DFT results

Within DFT-r2SCAN, Sc2InN3 (I4/mmm) (at 20 GPa) is found to have a calculated smallest direct gap of 0.861 eV. Pb₂HgSSe₂ (P3m1, trigonal) was studied in DFT-PBEsol, where its volume equals 33.4 Å³/atom. Within TASK, Rb₂NaInF₆ (I4/m, tetragonal) (+3.6% equibiaxial strain in (110)) is found to have a calculated band gap of 8.25 eV. Within PET-OMAD-S (machine-learned potential), WSe₃ (Pm-3m, cubic) (+2.4% equibiaxial strain in (001)) is found to have an energy relative to the unstrained cell of 19.91 meV/atom and a mean in-plane stress, positive in tension of 4.253 GPa. Within PET-MAD-S 1.6+D3(BJ) (machine-learned potential), Bi3ScSe3Te3 (R3m) (remark: without LO-TO splitting) is found to have a top optical phonon of 238 cm-1. Zn₂Cd₂STe₃ (C2, monoclinic) was studied in Stillinger-Weber (force field), where its transverse speed of sound in a polycrystal equals 2.101 km/s and its elastic Debye temperature equals 228.8 K. MgInCu3Ag (R3m) was studied in optB86b-vdW, where its density of states within about 0.2 eV of the Fermi level equals 0.423 states/eV per atom. BaMnNiSbAs (C2221) was studied in PBEsol+SOC, where its calculated band gap equals 0.00 eV. ScAuO₂ (R-3m, rhombohedral) (+2% equibiaxial strain in (0001)) was studied in MACE-MPA-0+D3(BJ) (machine-learned potential), where its energy relative to the unstrained cell equals 5.992 meV/atom and its mean in-plane stress, positive in tension equals 3.411 GPa. Within LAK, MgCdS2 (P3m1) is found to have an energy relative to the P-4m2 structure of 4.25 meV/atom. MgIn₂SnN₄ (I-42m, tetragonal) was studied in DFT-r2SCAN (remark: without LO-TO splitting), where its top optical phonon equals 628 cm-1. Within DFT-r2SCAN, YTi₂N₃ (I4/mmm, tetragonal) (constrained to the YZr₂N₃ lattice) is found to have a mean distance to the nearest neighbour of 2.117 Å and a mean distance from the Ti site to its 6 nearest neighbours of 2.311 Å.